Simulation summary

Crystal  Space group  System  Functional  Remark  Result
B1 indium nitride  -  (110) face, 8.2 Å film  DFT-PBEsol  -  mean NN distance 2.259 Å; vertical distance between the film's topmost and bottommost nuclei 6.506 Å; minimum nearest-neighbour distance 2.204 Å
orthorhombic PtNiGe2  Pmn2_1  (100) face, 3.6 Å film  DFT-PBEsol  -  mean NN distance 2.461 Å; vertical distance between the film's topmost and bottommost nuclei 2.784 Å; minimum nearest-neighbour distance 2.461 Å
monoclinic HZO  P2_1  (100) face, 10.1 Å film  DFT-PBEsol  -  mean NN distance 2.051 Å; vertical distance between the film's topmost and bottommost nuclei 9.250 Å; minimum nearest-neighbour distance 1.957 Å
rhombohedral dibarium nitride  R-3m  (10-11) face, 13.4 Å film  DFT-PBEsol  -  mean NN distance 2.624 Å; vertical distance between the film's topmost and bottommost nuclei 11.69 Å; minimum nearest-neighbour distance 2.560 Å
IrNiSi2  Pmc21  (010) surface, 17.9 Å film  DFT-PBE  -  mean NN distance 2.334 Å; vertical distance between the film's topmost and bottommost nuclei 16.77 Å; minimum nearest-neighbour distance 2.310 Å
hexagonal Mn3Sn  P6_3/mmc  (0001) face, 4.3 Å film  DFT-PBE  -  mean NN distance 2.645 Å; vertical distance between the film's topmost and bottommost nuclei 2.970 Å; minimum nearest-neighbour distance 2.606 Å
Co2NiSi6  I4/mmm  (101) surface, 11.1 Å film  DFT-PBE  -  mean NN distance 2.299 Å; vertical distance between the film's topmost and bottommost nuclei 10.21 Å; minimum nearest-neighbour distance 2.253 Å
B2NP  P3m1  (11-20) surface, 5.8 Å film  DFT-PBE  -  mean NN distance 1.570 Å; vertical distance between the film's topmost and bottommost nuclei 5.449 Å; minimum nearest-neighbour distance 1.447 Å
MoW3S4Se4  -  freestanding sheet  DFT-PBEsol  -  mean NN distance 2.439 Å; geometric thickness (center to center of the outermost atoms) 3.239 Å; unit-cell parameter a 6.416 Å; avg. distance from W to its 6 NNs 2.461 Å; avg. distance from Mo to its 6 NNs 2.460 Å
tetragonal dicobalt boride  I4/mcm  (101) face, 7.9 Å film  DFT-PBEsol  -  mean NN distance 2.054 Å; vertical distance between the film's topmost and bottommost nuclei 6.744 Å; minimum nearest-neighbour distance 2.015 Å
Ga6Se5S  -  freestanding sheet  DFT-PBEsol  doubtful  mean NN distance 2.425 Å
trigonal germanium diselenide  P-3m1  freestanding sheet, 2 layers  rev-vdW-DF2  -  mean NN distance 2.585 Å; geometric thickness (center to center of the outermost atoms) 9.102 Å; mean layer spacing 6.049 Å
Heusler Ni2MnSn  -  (110) face, 6.3 Å film  DFT-PBEsol  -  mean NN distance 2.514 Å; vertical distance between the film's topmost and bottommost nuclei 4.611 Å; minimum nearest-neighbour distance 2.453 Å
tetragonal MgAg3  I4/mmm  (100) face, 8.1 Å film  DFT-PBEsol  -  mean NN distance 2.841 Å; vertical distance between the film's topmost and bottommost nuclei 6.142 Å; minimum nearest-neighbour distance 2.828 Å
hexagonal gallium telluride  -  freestanding sheet, 4 layers  PBE+D3(BJ)  -  mean NN distance 2.564 Å; geometric thickness (center to center of the outermost atoms) 30.09 Å; mean layer spacing 8.357 Å
sodalite-type magnesium oxide  -  (001) face, 6.6 Å film  DFT-PBE  -  mean NN distance 1.920 Å; vertical distance between the film's topmost and bottommost nuclei 5.754 Å; minimum nearest-neighbour distance 1.884 Å
monoclinic HfTiGe2Si2  C2  (100) face, 8.7 Å film  DFT-PBEsol  -  mean NN distance 2.584 Å; vertical distance between the film's topmost and bottommost nuclei 6.661 Å; minimum nearest-neighbour distance 2.552 Å
monoclinic indium monosulfide  C2/m  freestanding sheet, 1 layer  PBE+D3(BJ)  -  mean NN distance 2.536 Å; geometric thickness (center to center of the outermost atoms) 3.154 Å; unit-cell parameter a 3.896 Å; b lattice parameter 10.96 Å
HfZr2N3  Immm  (010) surface, 4.5 Å film  DFT (r2SCAN)  -  mean NN distance 2.216 Å; vertical distance between the film's topmost and bottommost nuclei 2.364 Å; minimum nearest-neighbour distance 2.162 Å
CuAl  -  slab model of the (110) surface, about 10 Å thick, with Bi for the outermost Al  DFT-PBE  -  mean NN distance 2.591 Å; geometric thickness (center to center of the outermost atoms) 9.308 Å; nearest-neighbor distance between a substituted site and the rest of the film 2.787 Å
α-quartz SiO2  P3221  (0001) surface, 11.0 Å film  DFT-PBE  doubtful  mean NN distance 1.613 Å
fcc zinc  -  (001) face, 3.8 Å film  DFT-PBEsol  -  mean NN distance 2.703 Å; vertical distance between the film's topmost and bottommost nuclei 1.951 Å; minimum nearest-neighbour distance 2.703 Å
tetragonal Hf3CN2  I4/mmm  (110) face, 4.6 Å film  DFT-PBE  -  mean NN distance 2.214 Å; vertical distance between the film's topmost and bottommost nuclei 2.450 Å; minimum nearest-neighbour distance 2.180 Å
monoclinic GeSi2N4  P2_1/m  (010) face, 5.9 Å film  DFT-PBEsol  -  mean NN distance 1.699 Å; vertical distance between the film's topmost and bottommost nuclei 4.978 Å; minimum nearest-neighbour distance 1.620 Å
paratellurite (tellurium dioxide)  -  (001) face, 9.3 Å film  DFT-PBEsol  -  mean NN distance 1.894 Å; vertical distance between the film's topmost and bottommost nuclei 7.392 Å; minimum nearest-neighbour distance 1.856 Å
InSb3Te6  Pm  sheet, 1 layer  PBE+D3(BJ)  -  mean NN distance 2.985 Å; geometric thickness (center to center of the outermost atoms) 7.350 Å; unit-cell parameter a 4.250 Å; b lattice parameter 7.296 Å
trigonal SrCaCu2Sb2  P-3m1  (11-20) face, 6.8 Å film  DFT-PBE  -  mean NN distance 2.753 Å; vertical distance between the film's topmost and bottommost nuclei 4.873 Å; minimum nearest-neighbour distance 2.518 Å
ScInGaN3  P3m1  (11-20) surface, 7.9 Å film  DFT-PBEsol  -  mean NN distance 2.106 Å; vertical distance between the film's topmost and bottommost nuclei 6.532 Å; minimum nearest-neighbour distance 2.005 Å
SnCu  -  (10-10) film, about 11 Å thick, with Bi for the outermost Sn  DFT-PBEsol  -  mean NN distance 2.563 Å; geometric thickness (center to center of the outermost atoms) 9.445 Å; nearest-neighbor distance between a substituted site and the rest of the film 2.706 Å
cubic YAuPb  F-43m  (110) face, 9.5 Å film  DFT-PBEsol  -  mean NN distance 2.867 Å; vertical distance between the film's topmost and bottommost nuclei 7.738 Å; minimum nearest-neighbour distance 2.788 Å
rhombohedral ScInO3  R3c  (11-20) face, 8.1 Å film  DFT (r2SCAN)  -  mean NN distance 2.053 Å; vertical distance between the film's topmost and bottommost nuclei 7.350 Å; minimum nearest-neighbour distance 1.919 Å
beta-sodium thiophosphate  -  (001) face, 17.3 Å film  DFT-PBEsol  -  mean NN distance 2.343 Å; vertical distance between the film's topmost and bottommost nuclei 16.37 Å; minimum nearest-neighbour distance 2.045 Å